## Mn5NiRh4 (P4/mmm)
r²SCAN results
mean imaginary part of the interband dielectric function from 800 to 2500 nm: 31